First-principles data

compound, symmetry, case, method, computed VBM–CBM gap [eV]
barium tritelluride (BaTe3), "P-421m, tetragonal", "(100) face, 11.9-Å-thick slab", DFT (PBEsol), 0.9